Crystal; Case; Functional; Shortest Bi-Bi distance within the cluster [Å]; Shortest distance to a surface Cu atom [Å]; Net Bader charge on the cluster [e]; Net Hirshfeld spin moment on the cluster [μB]; Adhesion energy against the free cluster frozen in this shape (positive if bound) [eV]
adsorbed Bi cluster of size n = 4 on Cu(111); most stable 3D or vertical isomer; r2SCAN+rVV10; 3.07; 2.65; 0.42; 0.0; 3.57